First-principles data

At the r²SCAN+U level, NaMnAlF6 [P-31c] shows a principal component of the electric field gradient at the sodium site of 0.71 ×10²¹ V/m², a Na-site field-gradient asymmetry parameter of 0.00, an unsigned quadrupole coupling constant (QCC) of Na of 1.77 MHz, a highest ν_NQR(Na) of 0.887 MHz, a principal component of the electric field gradient at the manganese site of 1.28 ×10²¹ V/m² and a Mn-site field-gradient asymmetry parameter of 0.00. At the r²SCAN+rVV10 level, triclinic SiSCl [No. 2] shows a principal component of the electric field gradient at the chlorine site of 19.1 ×10²¹ V/m², a Cl-site field-gradient asymmetry parameter of 0.05, an unsigned quadrupole coupling constant (QCC) of Cl of 37.7 MHz and a highest ν_NQR(Cl) of 18.9 MHz.